At the PBE level, Ba1 F5 Gd1 in C2/c, #15 shows an enthalpy of formation of -4.00 eV/atom. According to PBE, Lu4Ta2O11 in P2 has an enthalpy of formation of -3.20 eV/atom. According to HSE06, ilmenite KSbO₃ has an enthalpy of formation of -1.62 eV/atom. At the r²SCAN+rVV10 level, NaIn3S4 in I422 shows an enthalpy of formation of -0.79 eV/atom. At the r²SCAN level, K3 N1 O3 in I4cm, #108 shows an enthalpy of formation of -1.07 eV/atom. According to r²SCAN+U, Fe1 O5 Rb1 Re1 in C2/m, #12 has an enthalpy of formation of -1.80 eV/atom. At the PBE level, Fe2O2(CO3) in Imm2 shows an enthalpy of formation of -1.23 eV/atom. According to r²SCAN, Y2RhTl8 in P4/mmm has an enthalpy of formation of -0.24 eV/atom.